DFT results

Crystal & Space group & Case & Theory & Ionization potential [eV] \\
\hline
ordered In₀.₂₅Al₀.₇₅As & P3m1 & (112̄0) surface plane, 8.2 Å thick & HSE06 & 5.8 \\
CsCaMnCl₆ & C2 & (100) surface plane, 3.5 Å thick & PBEsol+SOC & 6.9 \\
Be₂HgZnSe₄ & Cm & (010) surface plane, 3.9 Å thick & PBEsol+D3(BJ) & 6.0 \\
VSCl & C2/m & sheet, 1L nanosheet & r2SCAN+D3(BJ) & 5.9 \\